compound, case, theory, remark, isotropic ²⁷Al hyperfine coupling a [MHz], axial ²⁷Al hyperfine coupling b (A∥ = a + 2b) [MHz]
corundum (Al₂O₃), "(Ca_{Al}–La_{Al}) defect complex, charge 0, spin 1/2, about C1 symmetry, nucleus: Al with 6 O at 1.80 to 1.99 Å, 1.96 Å from the atom with the most spin", DD-PBE0 on HSE06 geometries, the isotropic part lacks core polarization, -16.8, 0.49